Computed values

RhPt8Pd2 (space group C2/m), (100) surface, 6.8 Å film by DFT-HSE06 -> vacuum work function 5.1 eV
InAl7As8 (space group Pmm2), neutral As vacancy (site 2 of 6), 32-atom cell, from the pure elements by DFT (LDA) (remark: doubtful: it includes the strain energy of another functional's geometry) -> formation energy 4.4 eV
Cs2SbOF5 (space group I4mm), (100) surface, 9.5 Å film by HISS -> calculated energy band gap 6.0 eV
PtAu5Sn6Sb6 (space group R3), close pair by HISS (remark: doubtful: it includes the strain energy of another functional's geometry) -> pair association energy (negative favors association) 0.093 eV
Zr4AuIn3 (space group P4/mmm) by PET-OMAD-S (machine-learned potential) -> arithmetic mean of the Voigt and Reuss shear moduli 45.98 GPa, E_VRH 120.0 GPa, C11 147.4 GPa, C12 74.48 GPa, C13 83.19 GPa, C33 145.9 GPa
In3Se4 (space group R-3m) by rVV10 -> average DOS within approximately ±0.4 eV of the Fermi level 0.211 states/eV per atom, arithmetic mean of the Voigt and Reuss shear moduli 18.04 GPa, E_VRH 47.06 GPa, C11 83.66 GPa, C12 34.18 GPa, C13 23.62 GPa
Cr2La2CSi2 (space group I4/mmm), Sb atom occupying a Si lattice site, 25% Sb by DFT-HSE06 -> average DOS within approximately ±0.4 eV of the Fermi level 0.459 states/eV per atom
Cd2SeTe (space group P3m1), Zn substituting for Cd (next to 1 Se and 3 Te), 1 in 16 by DFT-r2SCAN -> calculated largest eigenvalue gap in the neighborhood of the Fermi level 0.720 eV, calculated ε(lowest unoccupied) − ε(highest occupied) 0.720 eV
AlTa3C2 (space group P63/mmc), Ge atom occupying a C lattice site, 1 in 16 by r2SCAN+SOC (remark: doubtful: it includes the strain energy of another functional's geometry) -> substitutional energy 5.1 eV
(001)-oriented MnSe2O5 surface (space group C2/c), 10.2 Å film by DFT-r2SCAN -> electron affinity (EA) 3.0 eV
Cu6Pd5Pt (space group C2/m), Ag atom occupying a Cu lattice site (next to 6 Pd and 2 Pt), 1 in 18 by DFT-HSE06 (remark: doubtful: it includes the strain energy of another functional's geometry) -> substitutional energy 0.5 eV
BaSr5N3H3 (space group P31m) by DFT-PBEsol -> static εr 16
(110)-oriented Ga2AgPd8 surface (space group C2/m), 11.4 Å film by r2SCAN-L -> calculated energy band gap 0.0 eV
(100)-oriented K5H4F surface (space group Immm), 7.8 Å film by DFT-HSE06 -> slab thickness d between the centres of the outermost atoms 5.814 Å, closest atom–atom distance 2.521 Å
(110)-oriented Al5Rh4Nb surface (space group P4/mmm), 8.3 Å film by r2SCAN+D3(BJ) -> average DOS within approximately ±0.2 eV of the Fermi level 0.486 states/eV per atom
Cr2Rh3Pt4 (space group C2/m), (100) surface, 8.1 Å film by DFT-r2SCAN (remark: not the ground state; doubtful) -> average DOS within approximately ±0.2 eV of the Fermi level 1.038 states/eV per atom, spin polarization near the Fermi level 47.22 %, maximum local spin moment 3.447 Bohr magnetons
MoHf2Ba3O9 (space group P-3m1), neutral vacant Ba site (site 2 of 2), 30-atom cell by DFT-PBEsol -> average DOS within approximately ±0.4 eV of the Fermi level 0.245 states/eV per atom, spin polarization near the Fermi level 18.48 %, total spin magnetic moment of the cell 0.838 Bohr magnetons, maximum local spin moment 0.683 Bohr magnetons
Rh2Pt2Ca3Ge4 (space group Immm), neutral vacant Pt site, 33-atom cell, from the pure elements by DFT-HSE06 (remark: doubtful: it includes the strain energy of another functional's geometry) -> formation energy 2.2 eV
(010)-oriented In4PdIrBa2 surface (space group Amm2), 4.5 Å film by DFT-r2SCAN -> average DOS within approximately ±0.2 eV of the Fermi level 0.529 states/eV per atom
RhLiKF6 (space group P312), neutral vacant F site, 27-atom cell by DFT-HSE06 -> calculated largest eigenvalue gap in the neighborhood of the Fermi level 1.951 eV, calculated ε(lowest unoccupied) − ε(highest occupied) 1.022 eV, total spin magnetic moment of the cell 2 Bohr magnetons, maximum local spin moment 0.689 Bohr magnetons
Ag2SbAlS4 (space group P1) by DFT-PBEsol -> cell length a 5.426 Å, unit-cell parameter b 5.734 Å, c lattice constant 6.500 Å
CrInCs2I6 (space group Fm-3m) by DFT (LDA) (remark: not the ground state) -> maximum local spin moment 3.449 Bohr magnetons
InAl2N2As (space group Cm), C substituting for N (site 1 of 4), 1 in 12 by HSE03 -> average DOS within approximately ±0.4 eV of the Fermi level 0.051 states/eV per atom
rock-salt AgCl (space group Fm-3m), (001) surface, 10.9 Å film by PBE0@PBE -> ionization energy 7.1 eV [experimental value: AgCl (Fm-3m): ionisation energy 7.55 eV (UPS)]
AlGaS3, neutral vacant S site (next to 3 Al and 1 Ga) in a sheet, 20-atom cell by HSE12s (remark: doubtful) -> ionization energy 6.7 eV
AlNi2SiGe2 (space group P1) by SevenNet-l3i5 (machine-learned potential) -> arithmetic mean of the Voigt and Reuss shear moduli 38.37 GPa, E_VRH 104.9 GPa, highest phonon frequency at q = 0 for the cell used in the calculation 329.1 cm-1, mixing enthalpy with respect to C2221 Ni2AlGe3 and C2221 Ni2AlSi3 8.875 meV atom⁻¹, Poisson's ratio νH in the Hill approximation 0.367, aggregate compressional wave velocity VP 5.451 km s⁻¹
CdPb2SeTe2 (space group Imm2) by vdW-DF2 -> average DOS within approximately ±0.2 eV of the Fermi level 0.113 states/eV per atom
VPt2S4Te2 (space group C2/m), sheet, 2 layers by r2SCAN+D3(BJ) -> average nearest-neighbor distance 2.433 Å, out-of-plane distance between the outermost atoms 9.412 Å, average layer-to-layer distance 6.059 Å
AlTa3 (space group Cmcm) by DFT-r2SCAN -> V/N 17 Å3/atom
SrPd2Si2 (space group I4/mmm) by SevenNet-l3i5 (machine-learned potential) -> heat of formation -0.7 eV per atom
CaCu2S2 (space group P-3m1), (11-20) surface, 7.7 Å film by DFT (LDA) (remark: doubtful: it includes the strain energy of another functional's geometry) -> specific surface energy 0.7 J m⁻²
(11-20)-oriented Zn3CdS2Te2 surface (space group P3m1), 8.3 Å film by MGGAC -> electron affinity (EA) 3.4 eV